Simulation summary

HSE12 gives the (1 0 1) face of Fr2PoCl4Br2 in I4/mmm (12.4 Å film) an electron affinity (EA) of 2.89 eV. TPSS predicts that the (10-10) face of SrCa2O3 in P-3m1 (12.0 Å film) has an electron affinity (EA) of 2.08 eV. r2SCAN meta-GGA gives the (1 0 0) face of RbAg2Cl3 in Immm (8.5 Å film) an electron affinity (EA) of 3.17 eV. DFT-LDA predicts that the (11-20) surface of Al2WO6 in P-31m (7.2 Å film) (remark: doubtful: the cell's symmetry or starting geometry may have kept it from a lower structure) has an electron affinity (EA) of 5.49 eV. TM predicts that the (001) surface of ThCrS3 in Pnma (11.7 Å film) (remark: not the ground state) has an electron affinity (EA) of 4.08 eV. HLE16 predicts that the (10-10) surface of RbTlI2 in R-3m (5.8 Å film) (remark: doubtful: a label or description may not fit the structure that was computed) has an electron affinity (EA) of 2.92 eV. HSE06 hybrid DFT gives the (11-20) face of KN3 in R-3m (10.3 Å film) an electron affinity (EA) of 0.82 eV. rVV10 gives a 2D slab of PtTeSe4 in C2/m (1 layer) an electron affinity (EA) of 4.70 eV. DFT-LDA predicts that the (100) surface of Ge2Si3 in C2/c (8.7 Å film, hydrogen-capped) has an electron affinity (EA) of 3.52 eV. HSE06 hybrid DFT gives the (110) surface of CdZnS2 in Pna21 (10.3 Å film) an electron affinity (EA) of 3.84 eV. GGA-PBEsol gives a sheet of Sb3AsS6 (remark: doubtful) an electron affinity (EA) of 4.50 eV. GGA-PBEsol gives the (1 0 0) face of AgCl in P42/mnm (10.6 Å film) an electron affinity (EA) of 4.84 eV. In experiments on AgCl (Fm-3m), the electron affinity is 3 eV. rVV10 predicts that a 2D slab of ZrS2 in R-3m (1 layer) has an electron affinity (EA) of 5.38 eV. HSE06 hybrid DFT gives the (001) surface of TlO4Br in Pnma (11.4 Å film) an electron affinity (EA) of 3.60 eV. r2SCAN+D3(BJ) predicts that a 2D slab of SbAsO3 in P21/c (3 layers) has an electron affinity (EA) of 2.01 eV. HSE06 hybrid DFT predicts that a 2D slab of HfSn2S3Se3 has an electron affinity (EA) of 5.31 eV. r2SCAN+D3(BJ) predicts that the (11-20) face of In2Ga2P3As in P3m1 (10.1 Å film) has an electron affinity (EA) of 3.74 eV. optB88-vdW gives a 2D slab of Pt3Sn2SeS9 in Cm (1 layer) (remark: doubtful) an electron affinity (EA) of 4.90 eV. DFT-LDA gives a 2D slab of RhTeBr in P21/m (1 layer) an electron affinity (EA) of 5.47 eV. GGA-PBEsol predicts that the (001) surface of RbSb in P212121 (12.7 Å film) has an electron affinity (EA) of 1.47 eV. vdW-DF-cx predicts that a sheet of Na2H6PtO6 in P-3 (2 layers) has an electron affinity (EA) of 2.01 eV. HSE06 hybrid DFT predicts that the (11-20) face of TiSiC2 in R3m (4.8 Å film) has an electron affinity (EA) of 4.13 eV. HISS gives a (100)-oriented slab of CaBi2F8 (about 8 Å thick (on the ordered crystal's own axes), with H for the outermost F) an electron affinity (EA) of 2.43 eV. HSE06 hybrid DFT gives the (0 1 0) face of LuSeO3F in P21/m (13.8 Å film) (remark: doubtful: the cells may differ in a second way, such as a distortion that only some of them made, so their differences needn't come from the stated change) an electron affinity (EA) of 2.17 eV.